Formula	Space group	System	Theory	Remark	Result	experimental value
reaction Ni(CO)* → Ni* + CO* on Si-terminated NiSi2(111)	-	-	harmonic transition-state theory on RPBE//rev-vdW-DF2	no saddle was found on the path	log₁₀ of the forward rate constant kf (s⁻¹) at 200 °C -1.4; log₁₀ of the forward rate constant kf (s⁻¹) at 300 °C 1.2; log₁₀ of the forward rate constant kf (s⁻¹) at 400 °C 3.1; log10 of the reverse reaction rate per site in s⁻¹ at unit coverages and 300 °C 12.3	-
cubic Nb3Al2N	P4132	-	r²SCAN	-	unit cell dimension a 7.036 Å	a = 7.034 Å (cubic)
Pca2₁ HfO2 with 3.12% Mg on cation sites, compensated by vacancies on 1.56% of O sites	-	(111) film at +3% biaxial strain, one quasi-random Hf31MgO63 cell	GGA-PBEsol	not checked against measurements	εr^S (static, mean) 27.4; through-thickness static dielectric constant at fixed strain 25.3; average high-frequency dielectric constant ε∞ 5.04; static dielectric constant along the long a axis at fixed strain 21.6; static dielectric constant along b at fixed strain 30.5; ε33^S (static, polar axis c) 30.2	-
the gas-phase reaction WF5Cl → WF5 + Cl	-	-	a collision-limit estimate on ωB97M-V//PBE0-D3(BJ)	not checked against measurements	upper-bound log10 k(p→∞) at 200 °C, with k in s⁻¹ -15.6; upper-bound log10 k(p→∞) at 300 °C, with k in s⁻¹ -9.8; upper-bound log10 k(p→∞) at 400 °C, with k in s⁻¹ -5.7	-